{"compound": "Pt2Al3", "space_group": "P-3m1", "method": "TPSS", "atomic volume [Å3/atom]": 16.1}
{"compound": "AlGa₅As₆", "space_group": "Cm", "method": "GFN1-xTB (tight binding)", "remark": "without LO-TO splitting", "highest-frequency Γ mode without LO–TO splitting [cm⁻¹]": 322}